1. Y3Ag (Pnma): G₀W₀@r2SCAN hot-electron lifetime at 2 eV (G0W0) 2.95 fs, G0W0 electron inelastic scattering length at 2 eV 0.5 nm, G0W0 electron inelastic scattering length at 5 eV 0.2 nm, hot-hole lifetime at 2 eV (G0W0) 1.8 fs, G0W0 hole inelastic mean free path at 2 eV 0.5 nm
2. YNi2Ga2 (I4/mmm), start: r²SCAN: G₀W₀@r2SCAN hot-electron lifetime at 2 eV (G0W0) 5.0 fs, G0W0 electron inelastic scattering length at 2 eV 3.8 nm, hot-hole lifetime at 2 eV (G0W0) 3.6 fs, G0W0 hole inelastic mean free path at 2 eV 0.5 nm, G0W0 electron inelastic scattering length at 5 eV 0.8 nm
3. Ti2C (Fd-3m): G₀W₀@r2SCAN hot-electron lifetime at 2 eV (G0W0) 4.3 fs, G0W0 electron inelastic scattering length at 2 eV 1.0 nm, G0W0 electron inelastic scattering length at 5 eV 0.3 nm, hot-hole lifetime at 2 eV (G0W0) 3.8 fs, G0W0 hole inelastic mean free path at 2 eV 0.6 nm
4. KRh4Sb12 (Im-3): G₀W₀@r2SCAN hot-electron lifetime at 2 eV (G0W0) 8.1 fs, G0W0 electron inelastic scattering length at 2 eV 3.2 nm, G0W0 electron inelastic scattering length at 5 eV 1.2 nm, hot-hole lifetime at 2 eV (G0W0) 13.8 fs, G0W0 hole inelastic mean free path at 2 eV 3.4 nm
5. Ti3Nb2Mo (P21/m): G₀W₀@r2SCAN hot-electron lifetime at 2 eV (G0W0) 5.0 fs, G0W0 electron inelastic scattering length at 2 eV 1.5 nm, G0W0 electron inelastic scattering length at 5 eV 0.4 nm, hot-hole lifetime at 2 eV (G0W0) 2.8 fs, G0W0 hole inelastic mean free path at 2 eV 0.66 nm
6. Y2TiNi3 (R-3m): G₀W₀@r2SCAN hot-electron lifetime at 2 eV (G0W0) 3.6 fs, G0W0 electron inelastic scattering length at 2 eV 0.9 nm, G0W0 electron inelastic scattering length at 5 eV 0.5 nm, hot-hole lifetime at 2 eV (G0W0) 5.4 fs, G0W0 hole inelastic mean free path at 2 eV 0.8 nm
7. ZrGe2 (Cmcm): G₀W₀@r2SCAN hot-electron lifetime at 2 eV (G0W0) 12.7 fs, G0W0 electron inelastic scattering length at 2 eV 6.1 nm, G0W0 electron inelastic scattering length at 5 eV 1.1 nm, hot-hole lifetime at 2 eV (G0W0) 17.8 fs, G0W0 hole inelastic mean free path at 2 eV 9.3 nm
8. AuSb (P63/mmc): G₀W₀@r2SCAN hot-electron lifetime at 2 eV (G0W0) 8.5 fs, G0W0 electron inelastic scattering length at 2 eV 8.1 nm, G0W0 electron inelastic scattering length at 5 eV 3.0 nm, hot-hole lifetime at 2 eV (G0W0) 9.6 fs, G0W0 hole inelastic mean free path at 2 eV 7.5 nm
9. CaAl2Ge2 (P-3m1): G₀W₀@r2SCAN hot-electron lifetime at 2 eV (G0W0) 15.7 fs, G0W0 electron inelastic scattering length at 2 eV 10.4 nm, G0W0 electron inelastic scattering length at 5 eV 2.2 nm, hot-hole lifetime at 2 eV (G0W0) 12.0 fs, G0W0 hole inelastic mean free path at 2 eV 6.8 nm
10. Hf3ZrN4 (R-3m), start: r²SCAN: G₀W₀@r2SCAN hot-electron lifetime at 2 eV (G0W0) 7.5 fs, G0W0 electron inelastic scattering length at 2 eV 6.9 nm, hot-hole lifetime at 2 eV (G0W0) 6.7 fs, G0W0 hole inelastic mean free path at 2 eV 6.7 nm, G0W0 electron inelastic scattering length at 5 eV 1.0 nm
11. Co8Ge (I4/mmm), start: r²SCAN: G₀W₀@r2SCAN hot-electron lifetime at 2 eV (G0W0) 2.42 fs, G0W0 electron inelastic scattering length at 2 eV 1.4 nm, hot-hole lifetime at 2 eV (G0W0) 4.5 fs, G0W0 hole inelastic mean free path at 2 eV 0.6 nm, G0W0 electron inelastic scattering length at 5 eV 1.2 nm, majority-to-minority spin ratio of the inelastic mean free path of 2 eV electrons in the G₀W₀ approximation 13.7
12. Ta2S (Pbcm): G₀W₀@r2SCAN hot-electron lifetime at 2 eV (G0W0) 7.0 fs, G0W0 electron inelastic scattering length at 2 eV 1.4 nm, G0W0 electron inelastic scattering length at 5 eV 0.3 nm, hot-hole lifetime at 2 eV (G0W0) 8.3 fs, G0W0 hole inelastic mean free path at 2 eV 1.2 nm